Simulation summary

Within r2SCAN, tetragonal Sc4HfN4 in #87 is found to have a cell volume per atom of 12.9 Å³ per atom.